Simulation summary

We ran r2SCAN on Ru4PdNi3Si4 (space group Pm) (-0.5% uniaxial strain along [010]) and found that its atomic volume is 12.4 Å³/atom.